DFT results

Si dangling bond with three Si back-bonds near the SiO2/Si0.75Ge0.25(001) interface, the Si0.75Ge0.25 strained to Si, 0.8 angstroms inside the Si0.75Ge0.25 from interface 2 by HISS (remark: one site in one model; the same calculation in HSE06 failed its lab check on Si and SiC) => transition level above valence band of Si0.75Ge0.25 (0/-1) 1.00 eV
Ge vacancy near the pseudomorphic Si0.75Ge0.25/Si(001) interface, d_int = 3.4 Å in Si0.75Ge0.25 (interface #1), 1NN shell: 2 Ge, 2 Si by TASK (remark: one site in one model; one charge is only metastable; the same calculation in HSE06 missed its lab check) => transition level above valence band of Si0.75Ge0.25 (+2/+1) -0.29 eV
H interstitial near the interface between HfO2/SiO2 and Si0.75Ge0.25(001) strained to Si, 1.6 Å into the amorphous SiO2 from interface 1, the upper (001) face of Si0.75Ge0.25 against SiO2, bonded to 1 O at charge +1, bonded to 1 Si at charge -1 by r²SCAN (remark: one site in one model; one charge is only metastable; a lower state of another sort isn't counted; its depth differs with its charge; the same calculation in HSE06 missed its lab check) => transition level above valence band of Si0.75Ge0.25 (+1/0) 0.80 eV, transition level above valence band of Si0.75Ge0.25 (+1/-1) -0.38 eV